Computed values

crystal; space group; system; method; remark; result
Mg2Ga2S5; P-3m1; neutral Ga vacancy, 36-atom cell; r2SCAN+D3(BJ); doubtful; largest spin moment on one atom 1.321 μB
cubic InCo2Ta; Fm-3m, no. 225; -; PBEsol+SOC; -; "density of states within about 0.4 eV of the Fermi level 0.547 states/eV per atom; largest spin moment on one atom 1.025 μB; largest orbital moment on one atom, in size 0.066 μB"